With GGA-PBEsol, we obtain for the hafnium oxide Hf₃O in P6₃22, no. 182 a volume of 16.6 Å³/atom.
With r²SCAN, we obtain for Ta(Ge) in β-molybdenum digermanide (1 in every 18 substituted) a lattice constant a of 3.326 Å, a lattice constant c of 8.282 Å, a mean distance from the doped site to its 10 nearest neighbours of 2.747 Å and a change in volume per atom of 1.507 %.
Calculations on the mercury strontium zinc oxide Hg₄SrZn₃O₈ in R-3m, no. 166 with HSE yield a hole mass (harmonic mean over directions) of 1.196 m_e and an energy of mixing from HgZnO2 and HgSrO2 in the R-3m structure of 58.95 meV/atom.
Calculations on the cesium palladium platinum telluride Cs₄PdPtTe₄ in C2/m, no. 12 with TPSS yield a volume of 39.4 Å³/atom.
With HSE, we obtain for the (001) facet of yttrium titanium fluoride YTiF₆ in Fm-3m, no. 225 (thickness t = 8.2 Å) a largest spin moment on one atom of 0.725 μB.
With PET-OMat-S (machine-learned potential), we obtain for Se(Cl) in lithium silver chloride LiAgCl₂ in I-42d, no. 122 (1 in every 16 substituted) a substitution energy of 2.37 eV.
With HISS, we obtain for Ni(Cu) (site 3 of 3) in Cu₅Si₂S₇ in P1, no. 1 (1 in every 10 substituted) a density of states within about 0.4 eV of the Fermi level of 0.106 states/eV per atom, a spin polarisation near the Fermi level of -25.50 %, a net spin moment of the cell of 3 μB and a largest spin moment on one atom of 1.647 μB.
Calculations on the magnesium lanthanum rhodium silicide MgLaRhSi₂ in F222, no. 22 with HSE03 yield a calculated band gap of 0.00 eV.
With r²SCAN, we obtain for a neutral Co vacancy in LuCo3B2 in P6/mmm (36-atom cell, from the pure elements) a formation energy of 2.28 eV.
With r2SCAN+SOC, we obtain for Hᵢ⁰ in Sr-Y-Ga compound SrYGa in P4/nmm, no. 129 (24-atom supercell, referenced to the pure elements) (remark: doubtful: it includes the strain energy of another functional's geometry) a formation energy of -0.40 eV.
Calculations on rhombohedral polonium(10-10) surface (thickness t = 6.9 Å) with TASK yield a work function of 4.45 eV.
Calculations on Mn(Ag) (site 1 of 2) in silver gallium tin selenide Ag₂GaSnSe₄ in I-4, no. 82 (1 in every 10 substituted) with GGA-PBEsol yield a density of states within about 0.4 eV of the Fermi level of 0.246 states/eV per atom, a spin polarisation near the Fermi level of 17.12 %, a net spin moment of the cell of 3.04 μB and a largest spin moment on one atom of 3.675 μB.
Calculations on the (101) facet of Mn-Fe-Ni compound MnFe₂Ni₃ in P4/mmm, no. 123 (thickness t = 4.8 Å) with LDA (remark: doubtful: it includes the strain energy of another functional's geometry) yield a surface energy of 3.44 J/m2.
With GGA-PBEsol, we obtain for V(Ga)⁰ in yttrium gallium silicide Y₂GaSi₂ in P4/mbm, no. 127 (30-atom supercell, referenced to the pure elements) a formation energy of 1.39 eV.
With HSE, we obtain for Fe(Cu) (6-fold site) in titanium copper oxide Ti₃Cu₃O in Fd-3m, no. 227 (1 in every 12 substituted) a density of states within about 0.4 eV of the Fermi level of 0.407 states/eV per atom, a spin polarisation near the Fermi level of -0.46 %, a net spin moment of the cell of 3.819 μB and a largest spin moment on one atom of 3.371 μB.
Calculations on Seᵢ⁰ in ordered MoS₀.₂₅Se₁.₅Te₀.₂₅ in P3m1, no. 156 (48-atom supercell, referenced to the pure elements) with r2SCAN+D3(BJ) (remark: doubtful: the cells may differ in a second way, such as a distortion that only some of them made, so their differences needn't come from the stated change) yield a formation energy of 2.28 eV.
Calculations on a neutral Cm-on-Cd antisite in Cm3CdO4 in R-3m (32-atom cell) with GGA-PBEsol yield a mean outward shift of the defect site's first shell of neighbours of -0.185 Å and a largest shift of a host atom of 0.185 Å.
With GGA-PBEsol, we obtain for the (100) surface of PtIn5 in I4/mcm (3.5 Å film) a work function of 4.03 eV.
With HSE, we obtain for the (10-10) facet of Au-Cu-Sn compound AuCu₂Sn₃ in P-3m1, no. 164 (thickness t = 3.6 Å) a work function of 4.44 eV.
Calculations on Ni(Ru) in W-Mo-Ru-Co compound WMoRu₃Co₃ in P-6m2, no. 187 (1 in every 9 substituted) with AM05 yield a density of states within about 0.4 eV of the Fermi level of 0.920 states/eV per atom.
With r²SCAN, we obtain for the (11-20) facet of Pt-Ni compound Pt₃Ni in R-3m, no. 166 (thickness t = 4.1 Å) a net magnetic moment of 0.73 μB/atom.
Calculations on a neutral Pt-on-Rh antisite (4-fold site) in Ca2Rh3PtSn4 in P-4m2 (30-atom cell) with r²SCAN yield a density of states within about 0.4 eV of the Fermi level of 0.549 states/eV per atom.
With WC, we obtain for the lithium chloride LiCl₂ in P-1, no. 2 a calculated band gap of 2.59 eV.
Calculations on Sr(Ba) in Ba-Ti-Bi compound BaTiBi₃ in P6₃/mmc, no. 194 (1 in every 6 substituted) with GGA-PBEsol yield a substitution energy of 0.49 eV.